Simulation summary

Co3P4 [C2/m]
functional: r²SCAN
formation enthalpy: -0.43 eV per atom

Si:Ga ([Ga] = 10^17.2 cm⁻³) grown at 850 °C
functional: HSE (25% exact exchange in Si, 33% in Ge) defect energies with mass action
log10 of the hole concentration in cm⁻³: 17.15

cubic Ag2ScCa(110) surface [Fm-3m]
functional: PBE
specific surface energy: 0.74 J m⁻²

α-AlNaO2
functional: HSE06
computed band-gap energy: 6.90 eV

monoclinic VO5As [C2]
functional: r2SCAN+rVV10
formation enthalpy: -1.89 eV per atom

monoclinic C5H3O4 [P21/c]
functional: r2SCAN+rVV10
remark: no self-trapped carrier was found
self-trapping energy for holes: 0.00 eV

rhombohedral CuErH [R-3m], face: (0 0 1)
functional: r2SCAN, with faces that a learned potential relaxed and DFT didn't
E_form of a 5 nm particle from MLFF-relaxed slabs not re-relaxed in DFT: -0.254 eV per atom

−1%-strained surface with Cl-Si-O-Si-OH dimer units
functional: VASP (PBE, half hole)
O 1s core-level shift: -0.65 eV
Si 2p XPS shift of the left-hand atom: 1.77 eV

trigonal Ac2O3(0001) surface [P-3m1]
functional: r²SCAN
specific surface energy: 0.82 J m⁻²

calcite (CaCO3)
functional: evGW0 from r2SCAN
minimum vertical QP gap in eigenvalue-only self-consistent GW with fixed W (evGW0): 9.57 eV

tantalum Σ3(112) CSL boundary decorated with two atoms of carbon
functional: our DFT code (PBE)
γ_GB: -0.534 J m⁻²
energy of segregation: -0.612 eV per solute
embrittlement potency: -0.627 eV per solute

cubic Be(110) surface [Im-3m]
functional: r²SCAN
specific surface energy: 0.95 J m⁻²
experimental value: Be (hcp, P63/mmc): mean surface energy = 1 J/m²